First-principles data

| Formula | Space group | Functional | Average Rb Bader charge [e] | Average Ag Bader charge [e] | Average Sb Bader charge [e] | Average Se Bader charge [e] |
|---|---|---|---|---|---|---|
| RbAg$_{2}$SbSe$_{4}$ | I$\bar{4}$2m | r2SCAN+rVV10 | 0.80 | 0.35 | 1.20 | -0.68 |